{"formula": "trigonal WMoN2", "sg": "#156", "xc": "GGA-PBE", "density of states within about 0.4 eV of the Fermi level [states/eV per atom]": 0.700}
{"formula": "trigonal WVS3Se", "sg": "#156", "case": "neutral Vac_V, 24-atom cell", "xc": "r²SCAN", "density of states within about 0.4 eV of the Fermi level [states/eV per atom]": 0.322}
{"formula": "monoclinic Co4NiSi10", "sg": "#12", "case": "neutral Si_i, 45-atom cell", "xc": "GGA-PBE", "density of states within about 0.4 eV of the Fermi level [states/eV per atom]": 0.232}
{"formula": "MoN", "sg": "P63/mmc", "case": "W substituting for Mo (site 2 of 2), 1 in 16", "xc": "LDA (VWN)", "density of states within about 0.4 eV of the Fermi level [states/eV per atom]": 0.417}
{"formula": "tetragonal VTaC2", "sg": "#123", "case": "W_V, 25% W", "xc": "r²SCAN", "density of states within about 0.4 eV of the Fermi level [states/eV per atom]": 0.470}
{"formula": "L21 MnNi2Sb", "xc": "LDA", "density of states within about 0.4 eV of the Fermi level [states/eV per atom]": 0.594, "spin polarisation near the Fermi level [%]": -12.99, "largest spin moment on one atom [μB]": 3.377}
{"formula": "trigonal SnGe", "sg": "#156", "case": "neutral V_Ge (next to 3 Ge and 1 Sn), 32-atom cell", "xc": "GGA-PBE", "density of states within about 0.4 eV of the Fermi level [states/eV per atom]": 0.276}
{"formula": "LiAl", "sg": "I41/amd", "case": "neutral Al-on-Li antisite, under -0.75% of biaxial strain in the (001) plane, 32-atom cell", "xc": "AM05", "density of states within about 0.4 eV of the Fermi level [states/eV per atom]": 0.226}
{"formula": "trigonal SnGe5Si2", "sg": "#156", "xc": "SCAN", "density of states within about 0.4 eV of the Fermi level [states/eV per atom]": 0.078}
{"formula": "zincblende TaC", "xc": "GGA-PBEsol", "density of states within about 0.4 eV of the Fermi level [states/eV per atom]": 0.369, "shear modulus (Hill average) [GPa]": 79.61, "Young's modulus (Hill average) [GPa]": 214.9, "elastic constant C11 [GPa]": 337.4, "elastic constant C12 [GPa]": 188.6, "elastic constant C44 [GPa]": 83.29, "experiment": "TaC (Fm-3m): shear modulus 221 GPa, Young's modulus 560 GPa"}
{"formula": "cubic Laves phase DyAl2", "xc": "LDA", "remark": "doubtful", "density of states within about 0.4 eV of the Fermi level [states/eV per atom]": 1.751, "spin polarisation near the Fermi level [%]": -73.17}
{"formula": "tetragonal GePb2", "sg": "#119", "case": "neutral V_Ge, 30-atom cell", "xc": "r²SCAN", "density of states within about 0.4 eV of the Fermi level [states/eV per atom]": 0.336}